First-principles data

Q: What does PET-OMat-S (machine-learned potential) give for MnPbAg2Cl6 in No. 148?
A: The C44 is 6.04 GPa, the Hill-averaged Poisson ratio is 0.417, the polycrystalline P-wave velocity is 2.973 km s⁻¹, the polycrystalline transverse sound velocity is 1.121 km s⁻¹ and the θ_D from elastic constants is 126.7 K.

Task: estimate the r2SCAN result for a neutral Ge vacancy defect (Va_{Ge}) (next to 4 Ta, 4 V and 1 Zr) in V2TaZrGe2 in No. 99 (24-atom cell).
Answer: DOS within ~0.4 eV of E_F 0.577 states/eV per atom

Task: estimate the r²SCAN+rVV10 result for a (10-11) slab of Ga4Mn3 in No. 166 (3.5 Å film).
Answer: maximum atom-resolved spin moment 4.082 μ_B

Task: estimate the HSE03 result for the (10-11) surface of LiSnAs in R-3m (14.4 Å film) (remark: doubtful: it includes the strain energy of another functional's geometry).
Answer: surface energy per unit area 0.30 J m⁻²

Task: estimate the HSE06 result for a slab cut parallel to the (001) plane of IrBaAs2 (about 11 Å thick (on the ordered crystal's own axes), with Co for the outermost Ir).
Answer: DOS within ~0.2 eV of E_F 0.325 states/eV per atom

Task: estimate the r2SCAN result for a Cu-for-Zn substitution (Cu_{Zn}) (site 4 of 5) in Zn5Mg3S5Se3 in No. 6 (1 in 10).
Answer: lattice constant a 6.840 Å, lattice parameter b 3.932 Å, cell parameter along the c axis 12.97 Å, average distance from the dopant site to its 4 nearest neighbors 2.382 Å and change in average atomic volume -0.638 %

Task: estimate the PET-OMat-S+D3(BJ) (machine-learned potential) result for an In-for-Hg substitution (In_{Hg}) in SnHgAg2SSe3 in No. 8 (1 in 4).
Answer: substitution energy -0.69 eV

Task: estimate the HSE12 result for a slab cut parallel to the (110) plane of GaScMg (about 9 Å thick).
Answer: electron affinity (EA) 3.73 eV

Task: estimate the MACE-MPA-0 (machine-learned potential) result for Zn3LaGe in No. 42.
Answer: average volume per atom 19.9 A^3/atom

Q: What does HISS give for a 2D sheet of GaHgTeI (remark: doubtful)?
A: The ionization energy is 6.26 eV.

Q: What does optB86b-vdW give for a Pb-for-Sb substitution (Pb_{Sb}) in Nb3Sb2Te5 in No. 217 (1 in 8)?
A: The total spin magnetic moment of the cell is 0.900 μ_B and the maximum atom-resolved spin moment is 0.136 μ_B.

Q: What does r²SCAN+rVV10 give for Ta3NbW4 in Pmmm?
A: The DOS within ~0.4 eV of E_F is 0.725 states/eV per atom.

Task: estimate the HSE06 result for TiCu2Li2S4 in No. 121.
Answer: heat of formation -1.16 eV/atom

Q: What does r²SCAN+SOC give for ZnAu3Y3Mg2 in No. 38?
A: The DOS within ~0.2 eV of E_F is 0.650 states/eV per atom.

Q: What does HSE12 give for AlSr3O in No. 221?
A: The average volume per atom is 27.5 A^3/atom.

Q: What does PBEsol give for a (10-11) slab of CuCo4 in No. 166 (6.4 Å film)?
A: The DOS within ~0.2 eV of E_F is 1.106 states/eV per atom, the spin polarization near the Fermi level is -72.05 % and the maximum atom-resolved spin moment is 1.864 μ_B.

Task: estimate the HSE06 result for an In-for-Ir substitution (In_{Ir}) in AgIrSc2 in No. 123 (1 in 8).
Answer: DOS within ~0.4 eV of E_F 0.469 states/eV per atom

Q: What does r2SCAN give for a (110) slab of RhSbO4 in No. 109 (11.6 Å film)?
A: The surface energy per unit area is 1.58 J m⁻².

Task: estimate the sX-LDA result for a (100) slab of AgIBr2 in No. 12 (14.7 Å film).
Answer: ionization energy 6.54 eV

Task: estimate the HSE06 result for the (010) surface of TaNbW6 in Imm2 (11.2 Å film) (remark: doubtful: it includes the strain energy of another functional's geometry).
Answer: surface energy per unit area 3.51 J m⁻²

Q: What does SCAN+rVV10 give for Ru3AuAl4 in Pmmm?
A: The DOS within ~0.4 eV of E_F is 0.240 states/eV per atom.

Q: What does HSE06 give for a Co-for-Si substitution (Co_{Si}) in vanadium disilicide in No. 153 (1 in 18)?
A: The DOS within ~0.4 eV of E_F is 0.332 states/eV per atom.

Q: What does PBEsol+U give for a Pb-for-Bi substitution (Pb_{Bi}) in BiNiF5 in No. 15 (1 in 4) (remark: not the ground state)?
A: The total spin magnetic moment of the cell is 7 μ_B and the maximum atom-resolved spin moment is 1.764 μ_B.

Task: estimate the HSE06 result for a neutral Fe vacancy (site 4 of 4) in Fe4Co5Ni7 in P2/m (32-atom cell, from the pure elements) (remark: doubtful: it includes the strain energy of another functional's geometry).
Answer: energy of formation 2.23 eV

Q: What does LDA give for a (001) slab of dilithium tungstate-IV (12.5 Å film) (remark: doubtful: it includes the strain energy of another functional's geometry)?
A: The surface energy per unit area is 0.80 J m⁻².

Q: What does r2SCAN give for a (10-10) slab of Ga3NiRh2Hf3 in No. 189 (6.1 Å film)?
A: The work function φ is 4.01 eV.

Task: estimate the MACE-MPA-0 (machine-learned potential) result for a (11-20) slab of VTaHfC2 in No. 160 (7.8 Å film).
Answer: surface energy per unit area 2.35 J m⁻²

Task: estimate the vdW-DF-cx result for a (110) slab of SrGeN2 in No. 122 (6.0 Å film).
Answer: electron affinity (EA) 1.82 eV

Task: estimate the r2SCAN result for the (110) surface of Y2PdGe in Amm2 (11.5 Å film).
Answer: ⟨d_NN⟩ 2.828 Å, slab thickness between the outermost nuclei 9.986 Å and shortest nearest-neighbor distance 2.731 Å

Q: What does HISS give for BiZn2Sr2AsF2 in No. 74?
A: The computed band gap is 1.21 eV.

Q: What does r2SCAN give for a Pb-for-In substitution (Pb_{In}) in hexagonal gadolinium indate (1 in 6) (remark: doubtful: the cell isn't fully relaxed)?
A: The total spin magnetic moment of the cell is 42.97 μ_B and the maximum atom-resolved spin moment is 6.930 μ_B.

Q: What does r2SCAN give for a neutral Sc vacancy (4-fold site) in Sc5Si2Sb in Fmmm (32-atom cell)?
A: The mean radial shift ⟨Δr⟩ of the defect's first neighbours (negative if inward) is 0.119 Å and the largest atomic shift in the host crystal is 0.136 Å.